Calculated properties

rev-vdW-DF2 gives SiCl2OC(CH3)(CHC(CH3)(O)) adsorbed on Si-terminated NiSi2(111) a sum of net atomic Bader charges over the adsorbate of -1.46 e, a work-function difference between the surface with and without the adsorbate, one adsorbate per 1.54 nm² of 0.02 eV and a highest adsorbate normal-mode frequency (harmonic approximation) of 3087 cm-1.
PBE0-D3(BJ) gives the gas-phase reaction GeMe3(NHEt) → GeMe3(NH2) + C2H4 (remark: not checked against measurements) a Δ‡H at 298 K (one step) of 259.0 kJ mol⁻¹ and a STS − S_reactants at 298 K and 1 bar, single step of -5 J/(mol K).